Calculated properties

| formula | space group | method | result | lab value |
|---|---|---|---|---|
| NaFeIr2O8 | P2 | r2SCAN+U | E_form -1.1 eV atom⁻¹ | - |
| CaNiSb | Pnma | PBE | magnetic moment per atom 0.0 μB/atom | - |
| LiNbF6 | R-3 | r2SCAN | density 3.34 g/cm^3; energy above the lowest-energy combination of other phases -84 meV per atom; E_coh 5.04 eV atom⁻¹ | - |
| TiVS2 | P63/mmc | r2SCAN | maximum on-site magnetic moment 2.06 Bohr magnetons; μ0M 0.00 T; absolute value of the spin polarization at EF 0.0 %; E(lowest non-FM order) − E(FM) -421.2 meV per magnetic atom | - |
| K2Pb(SO4)2 | R-3m | r2SCAN | density 4.37 g/cm^3; energy above the lowest-energy combination of other phases -19 meV per atom; E_coh 4.40 eV atom⁻¹ | density 4.33 g/cm³ (palmierite, specific gravity) |
| orthorhombic BeMnSi | Imm2 | r2SCAN | E_form -0.1 eV atom⁻¹ | - |
| orthorhombic K2O4Pd3 | Fddd | r2SCAN+rVV10 | magnetic moment per atom 0.0 μB/atom | - |
| hexagonal AsNa3 | P6_3/mmc | HSEsol | calculated minimum direct energy gap 0.74 eV; density 2.45 g/cm^3; energy above the lowest-energy combination of other phases -230 meV per atom | density 2.328 g/cm³ (hexagonal) |